DFT results

When a two-dimensional structure of WSSe (biaxial in-plane strain ε = -0.75%) is calculated with Stillinger-Weber (force field), the energy difference ΔE with respect to the unstrained lattice is 1.588 meV atom⁻¹ and the mean in-plane 2D stress (positive = tensile) is -1.166 N/m.